First-principles data

Q: What does BEEF-vdW give for CuAg3Ge2S6 in P1 (remark: doubtful: it includes the strain energy of another functional's geometry)?
A: The energy of mixing from Cu2GeS3 and Ag2GeS3 in the Cc structure is 5.262 meV/atom.

Task: estimate the PBEsol result for CuAgGeS3 in P1.
Answer: energy of mixing from Cu2GeS3 and Ag2GeS3 in the Cc structure 6.588 meV/atom